Simulation summary

1. LaSbO4 (C2/c), (001) surface, 10.2 Å film: HSE06 γ_surf 1.1 J/m2